Computed values

When SbTe$_2$ in P$\bar{3}$m1, No. 164 is calculated with r²SCAN+D3(BJ), the density of states within about 0.4 eV of the Fermi energy is 0.530 states/eV per atom.